r²SCAN predicts that HfZr$_{3}$Ru$_{4}$Sb$_{4}$ (P$\bar{4}$3m, cubic) has a cell volume per atom of 21 Å³/atom. HSE predicts that Ba$_{2}$Zn$_{2}$GePb (Amm2, orthorhombic) has a density of states within about 0.4 eV of the Fermi energy of 0.258 states/eV per atom. r²SCAN+D4 predicts that Ga$_{4}$AlBN$_{6}$ (R3, rhombohedral) (at 6 GPa) has a calculated electronic band gap of 3.4 eV. GFN1-xTB (tight binding) gives Ge$_{3}$C (R3m, rhombohedral) (-2.25% strain along the [11$\bar{2}$0] axis, no transverse cell relaxation) a density of states within about 0.2 eV of the Fermi energy of 0.127 states/eV per atom, a strain energy per atom of 3.769 meV/atom and a σ$_{uniaxial}$ (tensile > 0) of -2.979 GPa.